With r2SCANh, we obtain for β-NaFeO2-type CdGeN₂ an ε_inf of 5.68, a lowest Γ-point optical vibrational wavenumber of 91 cm^-1 and a wavenumber of the highest vibrational mode at the Brillouin zone center with TO–LO splitting of 846 cm^-1. With r2SCAN, we obtain for Sb₅Te₄ (space group P-3m1) a formation enthalpy of 0.0 eV per atom. Calculations on Sc₄Se₃S₂ (space group R-3m) with r2SCAN+rVV10 yield a crystallographic density Dx of 4.19 g/cc, an E_hull (compound itself excluded from the hull) of 116 meV per atom, a cohesive energy (E_coh) of 5.41 eV per atom and a DOS at the Fermi level of 0.38 per eV per atom. Calculations on Cd2ZnAs6 (space group F222) (temperature: 900, bands: hse06, carriers: holes, doping: 19) with AMSET without the carriers' screening of phonons (r2SCAN's bands fitted to HSE06's, with spin-orbit coupling) yield a μp at 900 K from AMSET of 13 cm²/Vs, an AMSET-calculated p-type mobility at 900 K along the axis with the second-highest mobility of 11 cm²/Vs, a ratio of POP to total scattering rate for holes in the pristine crystal at T = 900 K of 97 %, a polar optical phonon scattering rate of holes in the pure crystal at 900 K of 141.6 per ps, a hole drift mobility μ computed using AMSET at a carrier density of 10¹⁹ cm⁻³ and 900 K of 13 cm²/Vs and a hole conductivity σp from AMSET (10¹⁹ holes/cm³, 900 K) of 20 S/cm. With Boltzmann equation in r2SCAN+U, we obtain for MgMnO₃ (space group R-3) (temperature: 300) a mean phonon Γ/ω at 300 K (r2SCAN+U BTE) of 0.80 % and a wave-like tunneling fraction of the lattice thermal conductivity at 300 K from the Boltzmann transport equation with r2SCAN+U of 1.00 %. With r2SCAN, we obtain for ZrTi₂B₆ (space group P6/mmm) a ρph(300 K) along the best-conducting direction (r2SCAN) of 6.03 uOhm cm, a maximum-to-minimum directional resistivity ratio from the r²SCAN functional of 1.24, a ρph(77 K) from Ziman's formula with r2SCAN of 0.22 uOhm cm, a phonon-limited temperature coefficient of resistivity α (r2SCAN, 300 K) of 0.525 % per K, a τ_Drude (300 K, r2SCAN) of 49.1 fs and a Drude plasma frequency calculated with r2SCAN of 3.93 eV. With PBEsol, we obtain for NaAlSn₅ (space group P1) (temperature: 300) a c-axis lattice thermal conductivity at 300 K (BTE, PBEsol) of 0.90 W/m-K. Calculations on Ga₃B₁₇N₁₈ (space group Amm2) with HSE06 yield a computed bandgap of 3.4 eV.